Simulation summary

KFr₄P₄ (space group Cm, #8) / r2SCAN+rVV10 / nearest-neighbour P–P distance 2.18 Å / dNN(K–P) 3.32 Å / dNN(Fr–P) 3.59 Å
LuBi2O4I (space group P4/mmm) / DFT-r2SCAN / average electron effective mass 0.24 m_0
K2CeAcSe4 (space group P2/m) / r2SCAN+rVV10 / E_above_hull 6 meV/atom / cohesive energy of the solid 4.66 eV atom⁻¹ / theoretical density 4.85 g/cm3 / formation energy E_f calculated with spin–orbit coupling (SOC) -2.054 eV atom⁻¹
Sn₂In₂Sr₃ (space group Immm, #71) / DFT-r2SCAN / bulk modulus K 36 GPa